{"compound": "Pd₄AuHgAs", "space_group": "P4/mmm", "method": "DFT-r2SCAN", "abs. cross section per particle volume (small sphere in water, 400–700 nm) [μm²/μm³]": 18, "abs. cross section per particle volume (small sphere in water, 700–1350 nm) [μm²/μm³]": 4.8}
{"compound": "Sc₃PtAg₂", "space_group": "Cmmm", "method": "DFT-r2SCAN", "abs. cross section per particle volume (small sphere in water, 400–700 nm) [μm²/μm³]": 29, "abs. cross section per particle volume (small sphere in water, 700–1350 nm) [μm²/μm³]": 8.3}
{"compound": "Mg9In2Ga", "space_group": "P4/mmm", "method": "DFT-r2SCAN", "abs. cross section per particle volume (small sphere in water, 400–700 nm) [μm²/μm³]": 7.6, "abs. cross section per particle volume (small sphere in water, 700–1350 nm) [μm²/μm³]": 1.8}
{"compound": "CrMn₅Fe₂", "space_group": "I4/mmm", "method": "DFT-r2SCAN", "abs. cross section per particle volume (small sphere in water, 400–700 nm) [μm²/μm³]": 12, "abs. cross section per particle volume (small sphere in water, 700–1350 nm) [μm²/μm³]": 3.0}